Simulation summary

potassium hexafluoroplatinate(V) (KPtF₆) (R3̄m) by r²SCAN -> E_coh with spin-orbit coupling 3.38 eV per atom
K2NiF4-type Sr₂HfO₄ by r2SCAN shifted to the HSE06 gap -> n∞ 1.89, electronic dielectric constant 3.58, optical constant n at 589 nm 1.92, static electronic birefringence 0.033, birefringence value (Δn) at λ = 589 nm 0.034, Abbe number (νd) 42
MgRhP (Pnma) by r²SCAN -> elastic constant C44 65.4 GPa, elastic constant C55 67.6 GPa, elastic constant C66 47.4 GPa
LiAc(SO₄)₂ (P3̄m1) by r²SCAN -> energy offset between the first and second valence bands 0.06 eV
CoGa2Se4 (I-4) by r²SCAN -> elastic shear modulus 26.6 GPa, Young modulus 66.4 GPa, ν 0.25, ρ 5.10 g/cc, inverse volume compressibility 43.7 GPa, universal anisotropy factor AU 0.84
Cs₂RbVO₄ (P2₁/m) by r2SCAN shifted to the HSE06 gap -> threshold energy for direct absorption of 1 per micrometer 5.53 eV, computed absorption edge offset above Eg 0.08 eV, threshold energy for direct absorption of 10 per micrometer 5.62 eV, linear absorption coefficient (direct transitions, 589 nm) 0.00 per μm, photovoltaic efficiency limit of a 0.5 μm film from direct optical transitions 0.0 %
SrLa2Te4 (I-42d) by r2SCAN+rVV10 shifted to the HSE06 gap -> n∞ 3.01, electronic dielectric constant 9.06, optical constant n at 589 nm 3.66, static electronic birefringence 0.002, birefringence value (Δn) at λ = 589 nm 0.010, threshold energy for direct absorption of 1 per micrometer 2.13 eV
AlVO4 (I-4) by r²SCAN -> mean atomic volume 20.4 Å³/atom
CaCuW₂O₈ (P1̄) by r2SCAN+U -> absolute value of the spin moment μS at the Cu site (SOC included) 0.70 μB
Ti2Pd3In (P-3m1) by r²SCAN -> volume-specific absorption cross-section σ_abs/V of a small sphere in H₂O (400–700 nm) 14 μm²/μm³, volume-specific absorption cross-section σ_abs/V of a small sphere in H₂O (700–1350 nm) 6.7 μm²/μm³
RbGaBr₄ (Pnma) by r2SCAN+rVV10 -> avg. Bader charge (Rb) 0.88 e, avg. Bader charge (Ga) 1.42 e, avg. Bader charge (Br) -0.57 e
C₈H₇N₃O₃ (Cc) by r2SCAN+rVV10 -> average electron effective mass 13.00 m₀
Ni2PtGe (I4/mcm) by r²SCAN -> principal component of the electric field gradient at the nickel site -4.41 ×10²¹ V/m², η of the EFG at Ni 0.21, magnitude of the Ni quadrupole coupling constant 17.3 MHz, maximum nickel nuclear quadrupole resonance (NQR) frequency 8.71 MHz, principal component of the electric field gradient at the germanium site -3.52 ×10²¹ V/m², η of the EFG at Ge 0.00
C₁₅H₁₂ClNO₅ (P1̄) by r2SCAN+rVV10 -> N 2p electron count per atom (filled states) 1.8, centroid of the occupied N 2p PDOS (E_VBM = 0) -7.51 eV, Cl 3p electron count per atom (filled states) 5.0, centroid of the occupied Cl 3p PDOS (E_VBM = 0) -2.50 eV
Y4MgAg2Au (R-3m) by r²SCAN -> absorptive part of the interband relative permittivity at 3 eV 7.9, absorptive part of the interband relative permittivity at 5 eV 5.3
RbWBr₆ (C2/c) by r2SCAN+U+rVV10 -> mean atoms-in-molecules (AIM) basin volume for Rb 28.6 Å³, mean atoms-in-molecules (AIM) basin volume for W 13.2 Å³, mean atoms-in-molecules (AIM) basin volume for Br 34.2 Å³